With r2SCAN, we obtain for a Ge vacancy near the interface of GeO2 on Ge(001) (7.9 Å into the Ge from interface 1, at a site bonded to 4 Ge, Fermi level at the VBM of Ge, against Ge) (remark: one site in one model; a nearby site is lower; a lower state of another sort isn't counted; not checked against measurements) a formation energy, charge state -4 of 4.02 eV.
With LDA on r2SCAN+rVV10 geometries, we obtain for a short-circuited MIM structure (insulator: wurtzite Al$_{0.86}$Sc$_{0.14}$N(0001), electrodes: MoSi$_2$(110)) (8 cation planes thick, ordered alloy with zigzag chains of the rarer cation, tetragonal MoSi2 strained to fit the film, abrupt single-domain model) (remark: not checked against measurements; the electrode is strained by up to 7.5%; an electrode reconstructed) an out-of-plane electric field in the film (negative when opposite to the polarization) of 1.3 MV/cm.
With r2SCAN, we obtain for the In–In complex (In$_\text{Hf}$–In$_\text{Hf}$) in m-HfO$_2$ (defect charge of 0) (remark: such values missed their lab check) an initial-state ΔBE(O 1s) vs. defect-free crystal (single atom at r = 5.4 Å from defect center) of 0.17 eV and an initial-state ΔBE(O 1s) vs. defect-free crystal (single atom at r = 5.7 Å from defect center) of 0.20 eV.
Calculations on a Co substitutional on Zr in cubic ZrN with PBEsol (remark: not checked against measurements) yield a ΔE$_f$ at a hydrostatic volume change ΔV/V$_0$ = -1.5% of -98 meV, a ΔE$_f$ at a hydrostatic volume change ΔV/V$_0$ = +1.5% of 90 meV, a formation energy shift under -2% in-plane biaxial strain on (001) of -266 meV, a formation energy shift under +2% in-plane biaxial strain on (001) of 144 meV, a strain-induced shift in formation energy, uniaxial stress along [100], ε = -1% of -52 meV and a strain-induced shift in formation energy, uniaxial stress along [100], ε = +1% of 34 meV.
With r2SCAN with semicore states, we obtain for a Zn atom (bonded to 4 O at 1.89 to 2.41 Å) in amorphous Ga-Zn mixed oxide with a molar Ga-to-Zn ratio of 2:1 (quenched, defect-free, sample ID 7) (remark: such values missed their lab check; a learned potential made the glass) a zinc-67 quadrupolar coupling C_Q of 36.8 MHz.
With binary-encounter-Bethe (BEB) theory on G0W0 levels//ωB97X-D3(BJ), we obtain for gaseous Hdmamp (name: 1-dimethylamino-2-methyl-2-propanol) (remark: this method missed its lab check) a peak electron-impact total ionization cross section (TICS) of 21.7 Å².
Calculations on the reaction Si-O + H2S → Si-SH + H-O of one molecule with one Si-O bond in fluorosilicate glass (SiOF) with 7% F (modelled as Si36F8O68) (at one 1.62 Å bond picked as typical, with the attacked Si bonded to 4 O, and the leaving O to 2 Si at an angle of 142° to the bond) with transition-state theory on r2SCAN+rVV10 (remark: not checked against measurements; the glass is a bond-switching model; no tunnelling or back reaction) yield a log10 of the frequency factor in s⁻¹ at 900 °C, zero-point term included of 11.2.
With r2SCAN, we obtain for Sc on Si's site in Ni3Si (space group Pm-3m) (rich limits set by the pure elements or spontaneous vacancies, ignoring other compounds) (remark: not checked against measurements) a solution energy of Sc under Ni-rich conditions, relative to bulk Sc of -1.07 eV and a solution energy of Sc under Si-rich conditions, relative to bulk Sc of 0.67 eV.
Calculations on an O atom (in C6O5W; bonded to C, and to Ga of the surface; O-C 1.19 Å, O-surface Ga 2.14 Å) of reacted W(CO)6 (split into C6O5W (on Ga and N) and O (on Ga)) on bare GaN(10-10) (coverage 1.01 per nm²) with r2SCAN+rVV10 (remark: other products may be lower) yield a z coordinate relative to the highest non-hydrogen atom of the slab without adsorbate of 1.8 Å.
With r2SCAN, we obtain for (111) cleavage through a layer of substitutional Ag on Rh sites in Rh (space group Fm$\bar{3}$m, #225) (Ag coverage 4.0 atoms nm⁻² or 1 per 4 primitive 1×1 cells, no net cell charge, cleavage through a 2.19 Å interlayer gap) (remark: r2SCAN probably overstates the clean faces' magnetism) a decohesion energy without relaxation at a separation of 0.25 Å beyond the equilibrium interplanar spacing of 0.387 J/m², a decohesion energy without relaxation at a separation of 0.45 Å beyond the equilibrium interplanar spacing of 0.959 J/m², a decohesion energy without relaxation at a separation of 0.65 Å beyond the equilibrium interplanar spacing of 1.546 J/m², a decohesion energy without relaxation at a separation of 0.9 Å beyond the equilibrium interplanar spacing of 2.194 J/m², a decohesion energy without relaxation at a separation of 1.4 Å beyond the equilibrium interplanar spacing of 3.102 J/m² and a decohesion energy without relaxation at a separation of 2.2 Å beyond the equilibrium interplanar spacing of 3.754 J/m².
With r2SCAN, we obtain for interstitial H in amorphous In-Si-O with an In/Si atomic ratio of 5/1 (-1 charge, hydroxyl H on an O linked to In at 2.20, 2.30, 2.62 Å, next O at 1.67 Å from H) (remark: a learned potential made the glass; this method's wavenumbers just missed their lab check) a ν_O-H (harmonic) of 3344 1/cm, an O–H distance of 0.981 Å and a Bader charge of H of 0.58 e.
With HSE06//r2SCAN+rVV10, we obtain for an isolated Sn adatom on a 1T-HfS$_2$ monolayer (remark: the same calculation in r2SCAN+rVV10 missed its lab check on barriers; the program warned about an electronic state; may depend on the cell and k-mesh) a minimum activation energy for surface diffusion by hopping of 0.388 eV.
Calculations on a single platinum adatom at an A-type step, with its square microfacet, on Ti(0001) with PBEsol (remark: the same calculation in r2SCAN+rVV10 missed its lab check on barriers; a lower route may have been missed; the program warned about an electronic state) yield a diffusion barrier for hops on the terrace above the step of 0.302 eV and an exchange barrier for interlayer transport down the step, measured from the upper-edge site of 0.439 eV.
With LC-ωPBE-D3(BJ)/SMD//B3LYP-D4, we obtain for the aqueous oxidation of the Ge-Ge bond of Ge(GeH3)3-GeH3 (a cluster model of germanium) by H2O2 with NH3 (3 further explicit waters, etchant at 1 mol/L, its parts already together, one-step oxidation) (remark: this method missed its lab check; the change with temperature is unreliable; ωB97M-V's barriers for Ge and SiGe are far above those from measured etch rates) a log₁₀(k$_{TST}$/s⁻¹) per bond (80 °C, [preassociated etchant] = 1 M) of -13.0.
Calculations on the reaction Co(Me-amd)2(g) + 7/4 SiH(CH3)3(g) → Co(s) + 7/4 Si(CH3)3(N(C(CH3)(NCH3))(CH3))(g) + 1/4 N2(g) + CH4(g) (Me-amd: N,N'-dimethylacetamidinate) with ωB97M(2) with measured sublimation enthalpies (remark: the same calculation in ωB97M-V missed its lab check) yield a 298 K reaction enthalpy of -2.71 eV.
With r2SCAN+rVV10, we obtain for an O vacancy near the interface of SiO2 on Si0.5Ge0.5(001) strained to Si (0.9 Å into the Si0.5Ge0.5 from interface 1, total charge 0, reaction: among the atoms of Si-Si + NH3, a step that breaks N-H and forms Si-H) (remark: one path at one site in one model; a more direct path may be much lower; not checked against measurements) a relative energy of the transition state (zero: separated neutral site and NH$_3$ gas molecule) of -0.15 eV.
Calculations on the Ga PKA in GaP (space group F$\bar{4}$3m, #216) (E$_{PKA}$ = 17.2 eV, one run, T = 0 K, 144 atoms, CN = 4 (P), initial velocity along [-1 -0.72 0.65], 11° off the PKA→bonded neighbor vector, impact parameter b = 0.5 Å to P 2.3 Å ahead) with r2SCAN molecular dynamics yield a number of surviving Ga vacancies of 0.00, a number of surviving P vacancies of 0.00, a number of surviving interstitials, off-site atoms and antisites of 2, a number of same-species replacements of 1 and a final PKA distance d$_{final}$ from its starting site of 0.0 Å.
Calculations on a Si dangling bond (backed by three C) near the interface of SiO2 on 4H-SiC(1-100) (0.2 Å into the 4H-SiC from interface 1, total charge 0, reaction: Si• + HF → Si-F + H) with r2SCAN+rVV10 (remark: one path at one site in one model; the released atom ends up bonded, not free; the products have a lower arrangement; not checked against measurements) yield a relative energy of the final state (zero: separated neutral dangling bond and HF gas molecule) of -0.57 eV.
With RPBE, we obtain for substitutional Mo on the Al site at the Σ5 (310)[001] symmetric tilt grain boundary in L1₂-ordered Al$_3$Sc (one impurity atom per 1.06 nm²) (remark: not checked against measurements) a Rice-Wang change in work of separation per solute atom, solute at its most stable site on either fracture surface (negative if embrittling) of 0.93 eV.
With RPBE, we obtain for H$_2$(ads) on clean Ni(111) (adsorbed as the whole molecule, 1.20 per square nanometre) (remark: partly dissociated, with a bond stretched by over 18%; at best metastable, as a reacted form is lower in r2SCAN+rVV10) a d$_{min}$(H_ads-Ni_surf) of 1.61 Å.
With r2SCAN with a full core hole, we obtain for an O atom (neighbours Ga at 1.88 Å (which has 4 O), In at 2.10 Å (6 O), In at 2.25 Å (5 O), Zn at 2.44 Å (5 O); 3.33 Å from the defect) at an O vacancy (charge +2; the missing O was bonded to 3 In and 1 Ga; nearest metals Ga at 2.0 Å, In at 2.3 Å, In at 2.4 Å, In at 2.9 Å and In at 3.5 Å) in amorphous indium gallium zinc oxide with an atomic ratio of In:Ga:Zn = 10:1:1 (remark: such values missed their lab check; a learned potential made the glass; includes a lasting rearrangement of the glass) a shift in the O K-edge absorption threshold with respect to the same atom without the defect of -0.76 eV and a centre-of-gravity shift of the O K-edge absorption spectrum with respect to the same atom in the defect-free cell of -0.47 eV.
Calculations on the aqueous cleavage of the Si-O bond of Si(CH2Cl)(CH3)2-OSiH3 (a cluster model of a silylated oxide or low-k film) by F⁻ (3 further explicit waters, etchant at 1 mol/L, associative path) with ωB97M-V/C-PCM//B3LYP-D4 (remark: this method missed its lab check) yield a ΔG‡ at 25 °C (maximum rise in G from the reactants or any prior minimum) of 79.0 kJ mol⁻¹ and a common logarithm of the transition-state theory (TST) rate per bond per second in 1 molar etchant at 25 °C of -1.1.
With r2SCAN+rVV10//rev-vdW-DF2, we obtain for the reaction Al(N(CH3)2)(dmap)* → Al(dmap)* + N(CH3)2* on Al/Cu-terminated η2-CuAl(001) (axes b < c < a) (dmap: 1-dimethylamino-2-propoxide) (remark: this method puts whole depositions too far uphill) a reaction energy relative to isolated adsorbed species, without coadsorbate interactions of 0.48 eV.
Calculations on C on O's site next to Sr on Hf's site in HfZrO4 (space group Pc) (polar orthorhombic phase, Hf and Zr in alternate (001) planes, charge -2, on the O site with 2 Hf at 2.12 to 2.24 Å and 2 Zr at 2.15 to 2.26 Å, atom: C with 1 O at 1.56 Å, 2 Zr at 2.10 to 2.32 Å, 1 Hf at 2.11 Å and 1 Sr at 2.54 Å, part of the defect) with r2SCAN ΔSCF (remark: such values missed their lab check) yield a C 1s core-level binding energy shift relative to substitutional C on the O site in charge state -2 of 2.27 eV, a C 1s BE shift due to initial-state effects, relative to the C-on-O defect at q = -2 of 1.97 eV and a core-hole screening contribution to the C 1s binding-energy shift with respect to substitutional C_O with charge -2 of 0.30 eV.
Calculations on the decomposition of CH$_3$CH$_2$CHC* into CH$_3$CHCHC* and H* over the Mo/Si-terminated (110) facet of MoSi$_2$ in its tetragonal phase with harmonic transition-state theory on RPBE//rev-vdW-DF2 yield a base-10 logarithm of the forward reaction rate constant in s⁻¹ at 200 °C of 4.1, a base-10 logarithm of the forward reaction rate constant in s⁻¹ at 300 °C of 5.6, a base-10 logarithm of the forward reaction rate constant in s⁻¹ at 400 °C of 6.6 and a log10 of the reverse rate constant in s⁻¹ at 300 °C, per site at unit coverages of 6.6.
With rev-vdW-DF2, we obtain for the reaction AlCpI2* → AlCpI* + I* on Al-terminated Ni2Al3(10-11) (remark: this method missed its lab check; an adsorbate's ring lies on the surface, and has nearly left its metal) a forward activation barrier from the adsorbed reactant of 0.11 eV.
With LAK on r2SCAN geometries, we obtain for an O atom (neighbours In at 2.12 Å (which has 6 O), In at 2.17 Å (5 O), In at 2.17 Å (5 O), In at 2.43 Å (6 O); 3.64 Å from the defect) at an O vacancy holding one H (charge +1; as H on metal; the missing O was bonded to 3 In; nearest metals In at 1.9 Å, In at 2.0 Å, In at 2.1 Å, Zn at 3.5 Å and In at 3.5 Å) in amorphous In-Zn oxide (In:Zn = 5:1) (remark: such values missed their lab check; a learned potential made the glass) a nuclear quadrupole coupling constant C_Q of ¹⁷O of 2.77 MHz and an EFG asymmetry parameter η of 0.79.
Calculations on the 11 O atoms (those within 4 Å of the defect) at interstitial H (charge -1; as H on metal; nearest metals In at 2.0 Å, In at 2.0 Å, Ga at 2.6 Å, Zn at 3.2 Å and In at 3.3 Å) in amorphous indium gallium zinc oxide with an atomic ratio of In:Ga:Zn = 2:3:1 with r2SCAN (remark: not checked against measurements; a learned potential made the glass; usually not the lowest form at this charge; without the cell's charged background, about 0.2 eV higher per unit of positive charge) yield a mean O 1s binding energy shift in the initial-state approximation, relative to the same atoms without the defect of -0.05 eV.
With DD-PBE0 on HSE06 geometries, we obtain for the S–vacancy pair (S$_\text{Ge}$–V$_\text{Ge}$) in Ge-I (at the measured lattice, charge -1, spin 1/2, about Cs symmetry, nucleus: Ge with 4 Ge at 2.45 to 2.49 Å, 4.33 Å from the atom with the most spin, mean of 2 alike) (remark: probably depends on the cell's size; sensitive to the k-mesh) a spin density integrated over the atom's Voronoi cell of 0.034 electrons.
With r2SCAN+rVV10, we obtain for a C atom (bonded to 3 H and C; one of 2 alike) of intact adsorbed HNEt2 on clean (111) surface of copper (surface concentration Γ = 1.14 nm⁻²) a length of the shortest carbon–hydrogen bond of 1.09 Å, a longest C-H bond distance of 1.10 Å, a carbon–carbon bond length of 1.51 Å and a z coordinate relative to the highest non-hydrogen atom of the slab without adsorbate of 3.2 Å.
Calculations on a free-standing (111) film of 6 cation layers cut from polar orthorhombic (Pca21) ZrO2 (polar axis c, with 1 × (OH⁻ added on the positive face and H⁺ added on the negative face), doped with 1 Ge for Zr per 46 Å² cell, dopants in the middle layers) with PBEsol on r2SCAN+rVV10 geometries (remark: not checked against measurements) yield a Ge dopant formation energy with rutile GeO$_2$ as source and monoclinic ZrO$_2$ as sink of 0.999 eV per Ge.
Calculations on a surface Ga atom (bonded to 4 O, and to N of the adsorbate; 0.9 Å below the adsorbate-free surface's top heavy atom) beside the adsorbed product of the step O-W(NtBu)2(NMe2)* + H2O → O-W(NtBu)2(OH)* + HNMe2 (earlier: W(NtBu)2(NMe2)2 binds at O-H and loses NMe2 as HNMe2) on non-crystalline InGaZnO$_4$ carrying 6.9 OH per nm² of surface (surface concentration Γ = 0.86 nm⁻²) with PBEsol ΔSCF on r2SCAN+rVV10 geometries (remark: its lab check passed, but had no case like this; one small patch, and a learned potential made the glass; the surface is metastable, as it has a lower form; its calibration, in a metal, may not carry over; the product may have lower forms) yield a Ga 2p3/2 core ionization energy (relative to the vacuum level of the surface with no adsorbate, calibrated using one experimental peak) of 1121.57 eV.